First-principles data

- wurtzite AlN in P63mc, S on N's site next to Ti on Al's site, charge +1, spin 1/2, about Cs symmetry, nucleus: Al with 4 N at 1.85 to 1.94 Å, 2.72 Å from the atom with the most spin: r²SCAN on HSE06 geometries (remark: the sign means little, as η is near 1) aluminum-27 nuclear quadrupole coupling eQV_zz/h -6.36 MHz
- corundum (Al2O3), substitutional zinc impurity at the aluminum site neighboring a hydrogen interstitial, charge -1, spin 1/2, about C3 symmetry, nucleus: Al with 6 O at 1.88 to 1.97 Å and 1 H at 1.95 Å, 1.95 Å from the atom with the most spin: DD-PBE0 on HSE06 geometries (remark: this charge is never the stable one) aluminum-27 nuclear quadrupole coupling eQV_zz/h 1.15 MHz, local spin population from Voronoi analysis 0.002 electrons